First-principles data

- monoclinic molybdenum sulfide Mo2S3 (P21/m): vdW-DF2 spin moment of Mo 0.00 μB
- beta-Mo2N: HSEsol spin moment of Mo 0.00 μB
- Mo5Ge3 (P63/mcm): r2SCAN+D4 spin moment of Mo 0.19 μB
- Ir3Ge7-type Mo3Sb7: MS2 spin moment of Mo 0.00 μB
- tugarinovite (MoO2): r2SCAN+rVV10 spin moment of Mo 0.00 μB
- δ3-MoN: DFT-LDA spin moment of Mo 0.00 μB
- lacunar spinel GaMo4S8 (F-43m): HSE06 hybrid DFT spin moment of Mo 0.19 μB
- MoBr3 (Pmmn): r2SCAN0 spin moment of Mo 2.15 μB
- orthorhombic molybdenum iodide MoI2 (Cmce): OFR2 spin moment of Mo 0.00 μB
- potassium red bronze (KMo3O9): vdW-DF3-opt2 spin moment of Mo 0.00 μB
- MoF5 (C2/m): PBE0 (remark: it relaxed far from the starting structure) spin moment of Mo 0.48 μB